Simulation summary

Task: estimate the ωB97X-D3(BJ) result for gaseous Co(NH2)(cod)⁺ (quartet, cation of: amido(1,5-cyclooctadiene)cobalt).
Answer: Co-N distance 1.788 Å, shortest Co-C distance (center to ligand) 2.290 Å, longest Co-C distance (center to ligand) 2.374 Å and N-Co-cod angle 178 degrees